Calculated properties

HSE06 run on Si2BP [Pna21] finished: computed least direct gap = 1.09 eV, density = 2.69 g/cm³, energy above competing phases = 53 meV/atom
Boltzmann equation in r²SCAN run on Na3SbO4 [P2/c] finished: share of the lattice thermal conductivity that is tunnelling between modes at 300 K by the Boltzmann equation in r2SCAN = 11.53 %, ratio of the best direction's lattice thermal conductivity to the worst's at 300 K by the Boltzmann equation in r2SCAN = 1.55, lattice thermal conductivity in its worst direction at 300 K by the Boltzmann equation in r2SCAN = 2.63 W/(m K), mean width of the phonons, as a share of their frequency, at 300 K by the Boltzmann equation in r2SCAN = 2.79 %, mean lattice thermal conductivity at 300 K by the Boltzmann equation in r2SCAN = 3.32 W/(m K)
r²SCAN+rVV10 run on KScW2O8 (potassium scandium tungstate) [P-3m1] finished: density = 4.72 g/cm³, energy above competing phases = 68 meV/atom, cohesive energy = 6.42 eV/atom
rev-vdW-DF2 run on CaF2 [Pnma] finished: density = 3.49 g/cm³, energy above competing phases = 33 meV/atom; vs observed: CaF2 (Fm-3m): density = 3.18 g/cm³ (natural)